Simulation summary

Crystal; Symmetry; System; Method; Remark; Result; measured
trigonal Se; #154; (0001) plane strained biaxially by +1%, remaining dimensions unchanged; vdW-DF-cx; -; calculated E_g 0.41 eV; unstrained Se (grey (trigonal), P3121): band gap = 1.8 eV
vacancy-ordered double perovskite Cs2PbCl6; -; +1.5% [111] uniaxial strain; PBE; doubtful; harmonic mean of the directional hole effective masses 2.154 mₑ; -